[DFT (r2SCAN)] GaN, pair made of a substitutional F impurity at the N site and a substitutional Fe impurity at the Ga site (F(N)–Fe(Ga)), charge +2, Cs symmetry, atom: the defect's F, with 1 Fe and 3 Ga as neighbours: largest principal self-force constant with all other atoms frozen = 5.53 eV/Å², on-site force constant along the intermediate principal axis (all other atoms fixed) = 3.71 eV/Å², on-site IFC (softest axis, other atoms fixed) = 3.43 eV/Å²